{"compound": "TaRh2Ga", "space_group": "P4/mmm", "system": "(110) surface, 6.1 Å film", "method": "HSE03+SOC", "N(E) within ~0.2 eV of EF [states/eV per atom]": 0.474}
{"compound": "AlB2-type gadolinium diboride", "method": "HSE", "N(E) within ~0.2 eV of EF [states/eV per atom]": 0.317, "near-EF spin polarization [%]": -34.75, "maximum local spin moment [μB]": 7.194}
{"compound": "rhombohedral dichromium carbide (Cr2C)", "space_group": "R-3m, No. 166", "method": "GGA-PBEsol", "N(E) within ~0.2 eV of EF [states/eV per atom]": 0.831, "mean Fermi speed [10⁵ m/s]": 3.210}
{"compound": "orthorhombic CuY2Mg2", "space_group": "Ibam, No. 72", "system": "(110) surface plane, film 11.5 angstroms in thickness", "method": "DFT-LDA", "N(E) within ~0.2 eV of EF [states/eV per atom]": 1.134}